r²SCAN run on 2H-LiTaSe2 finished: E_form = -1.1 eV/atom